Computed values

RbK5P2 in P3m1 by rSCAN -> effective mass of electrons 0.15 m₀